{"compound": "gas-phase dissociation TeCl(OEt) → TeCl + OEt", "method": "PBE0-D3(BJ)//ωB97X-D3(BJ)", "remark": "not checked against measurements; a structure keeps a stray imaginary mode", "D_0 [eV]": 2.07}